DFT results

Crystal & Space group & Theory & Result \\
\hline
CoTiNbO$_{6}$ & P4$_{2}$nm, #102 & r²SCAN+U & ΔE$_{f}$ -2.55 eV/atom \\
paraelectric lithium niobate & - & DFT (r2SCAN) & shortest Li–O bond length 1.96 angstrom; shortest Nb–O bond length 1.98 angstrom \\
K3Pa2PuSe6 & C2/m & r²SCAN+rVV10 & electron effective mass for density of states calculations 9.6 m_0; effective DOS N$_{c}$ (T = 300 K) 7.5e+20 cm^-3; separation between the lowest conduction band and the next one of the same spin 0.00 eV; effective mass of holes 2.9 m_0; hole density-of-states effective mass 6.0 m_0; effective density of states at the valence band edge at 300 K 3.7e+20 cm^-3 \\
TlCeIn$_{2}$Br$_{6}$ & R3, #146 & hybrid DFT (HSE06) & calculated band-gap energy 3.85 eV \\